| compound | space group | system | method | remark | result |
|---|---|---|---|---|---|
| α-cristobalite SiO2(101) with 4.9 single silanols per nm² | - | band of the rock of CH3 bonded to Si (mixed with the symmetric Si-C stretch of CH3 bonded to Si; Si-O stretch of O bonded to C and Si; the 2nd highest in wavenumber of 3 such; 2 modes per cell) at the reacting site after the step O-H* + SiMe3(OMe) → O-SiMe2(OMe)* + CH4, 1.6 nm² cell | DFT-PBEsol | such values missed their lab check in r2SCAN+rVV10; the product may have lower forms | harmonic wavenumber (intensity-weighted mean) 707 cm-1 |
| gas-phase abstraction MoCp2Cl2 + SiH3 → MoCp2Cl + SiH3Cl | - | - | PBE0-D3(BJ) on a saddle from the learned potential OrbMol-v2 | not checked against measurements; DFT didn't confirm this saddle | transition-state electronic energy relative to the separated reactants (doublet path) 10.5 kJ/mol |
| amorphous mixed oxide of indium, gallium and zinc in the atomic proportions 3:1:1 | - | O atom (bonded to 1 In and 2 Ga; 3.92 Å from the defect) at an O vacancy (charge +2; the missing O was bonded to 2 In and 1 Ga; nearest metals Ga at 2.1 Å, In at 2.2 Å, In at 2.3 Å, In at 3.2 Å and Zn at 3.3 Å) | DFT (r2SCAN) | such values missed their lab check; a learned potential made the glass; includes a lasting rearrangement of the glass | quadrupole coupling C_Q of ¹⁷O 4.59 MHz; field-gradient asymmetry η 0.16 |
| oxygen interstitial (O_i) in low-density amorphous InGaZnO$_4$, density 5.53 g/cc | - | at a site where it rests at charge 0 as a peroxide ion, with O bonded to Ga at 1.94 Å, In at 2.19 Å, and O bonded to Ga at 2.02 Å, In at 2.14 Å, Fermi level at the conduction band minimum, against ½O2 | hybrid DFT (HSE06) | a learned potential made the glass; not checked against measurements, and a related check on crystals missed; a single hole may be bound too weakly; one site in one model | formation energy (charge -1) 0.31 eV |
| reconstructed clean m-HfO$_2$(001) surface, subsequently with S substituted for O at 0.9 nm⁻² | - | recoil ejection of S from the surface, kick along the outward normal to the S atom, which has 3 S-Hf bonds to the surface and is outermost, 1.06 nm² cell at 0 K, one trajectory after a recoil of 8.566 eV | r2SCAN molecular dynamics | - | magnetic moment within the S's atomic spheres (at 93.75 fs) 0.96 μB |
| amorphous gallium zinc oxide with an atomic Ga:Zn ratio of 1:5 | - | O atom (bonded to 4 Zn; 3.42 Å from the defect) at an O vacancy holding two H (charge 0; as two H on metals; the missing O was bonded to 1 Ga and 3 Zn; nearest metals Ga at 1.8 Å, Zn at 2.0 Å, Zn at 2.7 Å, Zn at 2.8 Å and Zn at 3.1 Å) | HSE06 on r2SCAN geometries | such values missed their lab check; a learned potential made the glass | quadrupole coupling C_Q of ¹⁷O -1.52 MHz |
| reaction Ni(CH3N(CH3)CH2CHN(CH3)CH3)Cl2* → NiCl2* + CH3N(CH3)CH2CHN(CH3)CH3* on Ni/Si-terminated NiSi(010) (axes b < a < c) | - | - | rev-vdW-DF2 | further bonds break past the saddle | Ni-N distance in the transition state (breaking bond) 2.93 Å; magnitude of the transition state's imaginary frequency (rigid slab) 51 cm-1; net Bader charge on the adsorbate in the transition state -1.79 e; zero-point correction to the forward barrier -0.03 eV |
| ScAl$_7$N$_8$ | Cm, #8 | Al-site Au, an ordered alloy, on the 2a site with 4 N neighbours at a mean 1.91 Å | DD-RSH-CAM | spin-orbit coupling matters here, and is left out; less sure for a partly filled d or f shell; the carriers may be the host's own; a charge may not be stable | transition level above valence band (+4/+1) 0.86 eV; transition level below conduction band (+4/+1) 5.14 eV |
| fourth intermediate in the aqueous cleavage of the Si-O bond of SiF3-OSi(NH2)3 (a cluster model of silicon oxynitride) by H3PO4 | - | 3 further explicit waters, etchant at 1 mol/L, associative path; at this point: adduct | B3LYP-D4/C-PCM | - | Si-O distance (bond to the leaving group) 1.968 Å |
| interstitial H near the interface of SiO2 on relaxed Si0.25Ge0.75(001) | - | 0.4 Å into the Si0.25Ge0.75 from interface 1, bonded to 2 Si at charge +1, bonded to 1 Si at charge -1 | hybrid DFT (HSE06) | one site in one model; its rebonding leaves an atom further out short of a bond; this method missed its lab check | effective correlation energy U (charge 0) -0.46 eV |
| bare Mo(110) slab | - | Ru atom (bonded to 5 C, and to 4 Mo of the surface) of intact adsorbed (benzene)(1,3-cyclohexadiene)ruthenium, coverage 0.89 per nm² | RPBE ΔSCF on r2SCAN+rVV10 geometries | its lab check passed, but had no case like this; partly dissociated, with a bond stretched by over 18%; its calibration, in a metal, may not carry over; less sure for a transition metal in a compound | core-level Ru 3d5/2 binding energy (from the Fermi level, calibrated to one measured line) 279.62 eV |
| ferroelectric Pca2_1 Hf$_{0.5}$Zr$_{0.5}$O$_2$(111) film sandwiched between Ru(0001) electrodes under short-circuit conditions | - | 6 cation planes thick, ordered alloy, hcp Ru strained to fit the film, single domain, polarization counted from cubic fluorite, with Ga in place of all the outermost cations and 1/2 O removed for each outermost cation at its top interface, at the top electrode | r2SCAN+rVV10 | this method missed its lab check; an interface reacted; includes any change in the interface's bonding | change in the electron barrier on polarization switching (pointing away from the electrode minus toward it) -0.49 eV; effective screening length -0.061 Å |
| bare (0001)-oriented slab of hexagonal La$_2$O$_3$ | - | C atom (bonded to O and 2 C, and to O of the surface) of intact adsorbed hexafluoroacetylacetone (enol), coverage 0.83 per nm² | r2SCAN ΔSCF on r2SCAN+rVV10 geometries | not checked against measurements; a little less sure, as it converged slowly | core-level C 1s binding-energy shift (relative to C bonded to O and 2 C in gaseous Hhfac, 1.23, 1.43 and 1.54 Å from its heavy neighbours) -1.37 eV; final-state (screening) part of the C 1s shift (relative to C bonded to O and 2 C in gaseous Hhfac, 1.23, 1.43 and 1.54 Å from its heavy neighbours) -1.12 eV |
| CH$_3$O adsorbed on Al/Ru-terminated RuAl(110) | - | 1.01 nm² cell | r2SCAN+rVV10//rev-vdW-DF2 | not checked against measurements; the surface itself rearranges; at best metastable in rev-vdW-DF2; may be far too high, as forms that rebuild the surface were set aside; the slab's lower magnetic state isn't used | mean formation energy per adsorbate (12.8 per nm², against CH4(g), H2O(g) and H2(g)) 1.38 eV |
| SiH$_2$CH$_3$ adsorbed on a PtSi(011) slab (axes b < a < c), Si-terminated and precovered with 7.6 F per nm² | - | 1.58 nm² cell | rev-vdW-DF2 | this method missed its lab check on clean surfaces; the surface itself rearranges; the layer rearranges into a lower form than its reference; may include a further rebuilding of the surface | formation energy (against CH4(g), SiH4(g) and H2(g)) -0.29 eV; change in adsorption energy from the clean surface (positive if weaker) 0.49 eV |
| unpassivated clean GaN(10-10) surface | - | reaction NH3(g) → NH2* + H* (dissociative adsorption; NH2 goes to the In atom and H to the N atom) at two bonded surface atoms (bare In and bare N), 1.32 nm² cell | r2SCAN+rVV10 | this method missed its lab check on barriers | activation barrier (from the adsorbed state) 0.83 eV; transition-state energy (relative to the separated reactants) -0.85 eV; reverse barrier 1.20 eV |
| bilayer of H-WSeTe (Te-W-Se from the bottom) on H-WSeTe (Se-W-Te from the bottom) in AbA AcA stacking | - | sites lettered from the bottom, anions in capitals | optB86b-vdW | not checked against measurements; sensitive to the choice of valence shells | energy relative to AbA BaB stacking 91.08 meV per unit cell; interlayer spacing between the facing atomic planes 4.142 Å |
| 4H-SiC | - | C-site Al, on the quasi-cubic site of C, net spin 1 μB at charge +4 and 2 μB at charge +3 | HISS + one-dimensional multiphonon theory with HSE06 coupling | it has rearranged away from the named sites; the spin is unsure; one vibration describes it poorly; an unsure charge correction; the repulsion is overstated; such values missed their lab check badly, and real capture can be far faster | direct multiphonon capture cross-section at 300 K (hole capture at charge +3) 4.1e-23 cm² |
| amorphous In-Ga-Zn oxide (In:Ga:Zn = 3:2:1) | - | O atom (bonded to 2 In and 1 Ga; 3.06 Å from the defect) at interstitial H (charge -1; as H on metal; nearest metals In at 1.8 Å, Ga at 2.4 Å, Ga at 2.9 Å, In at 2.9 Å and Zn at 3.0 Å) | DFT (r2SCAN) | not checked against measurements; a learned potential made the glass; usually not the lowest form at this charge; without the cell's charged background, about 0.2 eV higher per unit of positive charge; with the core hole its sign may differ | initial-state O 1s binding-energy shift (relative to its element's mean in the defect-free film) 0.32 eV; initial-state O 1s binding-energy shift (relative to the same atom without the defect) -0.03 eV |
| GaAs | - | antisite Ga on the As sublattice adjacent to antisite Ga on the As sublattice, charge +1, spin 1/2, about Cs symmetry, nucleus: Ga with 4 Ga at 2.56 to 2.91 Å, part of the defect and with the most spin | DD-PBE0 on HSE06 geometries | the ground state is unsure; the isotropic part lacks core polarization | isotropic ⁶⁹Ga hyperfine coupling a -119 MHz; axial ⁶⁹Ga hyperfine coupling b (A∥ = a + 2b) 71.5 MHz |
| alpha-AlF$_3$ (01-12), 5-fold coordinated site | - | ligand transfer F* + Al(C2H5)3 → C2H5* + AlF(C2H5)2, which hands C2H5 to a top Al atom (originally bonded to 5 F), 1.92 nm² cell | r2SCAN+rVV10 | - | zero-point correction to the activation barrier (from the adsorbed state) -0.01 eV; zero-point correction to the transition-state energy (relative to the separated reactants) -0.01 eV; zero-point correction to the adsorption energy before reaction 0 eV |
| reaction Ru(cymene)(chd)* → Ru(cyclo[CH2CHCHCHCHCH])(cymene)* + H* on Ru(0001) precovered with 7.5 O per nm² | - | 1.59 nm² cell, chd: 1,3-cyclohexadiene, cymene: p-cymene | harmonic transition-state theory on rev-vdW-DF2 | this method missed its lab check on clean surfaces' barriers; includes a transfer of charge that depends on the cell, and is probably overstated; may be too fast, as any rise to the separated fragments isn't counted | log10 of the forward rate constant in s⁻¹ (200 °C) 9.3; log10 of the forward rate constant in s⁻¹ (300 °C) 9.9; log10 of the forward rate constant in s⁻¹ (400 °C) 10.4 |
| adsorbed Al(CH$_3$)$_2$ on Al-terminated Al$_3$Ta(110) carrying 5.7 pre-adsorbed I per nm² | - | 1.4 nm² cell | rev-vdW-DF2 | this method missed its lab check on clean surfaces; an adsorbed state may be short-lived | formation energy (against Al(s), CH4(g) and H2(g)) 0.33 eV |
| amorphous mixed oxide of indium, gallium and zinc in the atomic proportions 5:1:3 | - | Zn atom (neighbours O at 1.95, 1.95 and 2.03 Å; H at 1.63 Å; nearest metal Zn at 2.70 Å; 1.63 Å from the defect) at an O vacancy holding one H (charge +1; as H on metal; the missing O was bonded to 2 In and 2 Zn; nearest metals Zn at 1.9 Å, Zn at 2.0 Å, In at 2.2 Å, In at 2.4 Å and Ga at 3.3 Å) | DFT (r2SCAN) | such values missed their lab check; a learned potential made the glass | quadrupole coupling C_Q of ⁶⁷Zn -17.2 MHz; field-gradient asymmetry η 0.64 |